With DFT-r2SCAN, we obtain for chalcopyrite MgSiAs2 a relative energy of the α-NaFeO2-type phase of 271 meV per atom.
Calculations on trirutile Ta2VO6 with r2SCAN+U yield a bulk modulus B of 206 GPa.